Simulation summary

| Formula | Symmetry | Theory | Result | measured |
|---|---|---|---|---|
| Ba₂BN₂Cl | R3̄m | PBEsol | directionally averaged long-wavelength refractive index 1.917; optical anisotropy Δn (ne − no) 0.019 | - |
| HfSn₂SiO₈ | C2/m | PBEsol | directionally averaged long-wavelength refractive index 2.097 | - |
| Ga₂O₃ | Pnma | PBEsol | directionally averaged long-wavelength refractive index 1.958 | Ga2O3 (β, C2/m): refractive index 1.95 (at 800 nm, approximate, anisotropy very small) |
| Al₂CO | I4̄2d | PBEsol | directionally averaged long-wavelength refractive index 2.391; optical anisotropy Δn (ne − no) -0.041 | Al2CO (hexagonal, P63mc): refractive index 2.11 (at 589 nm, in the basal plane) |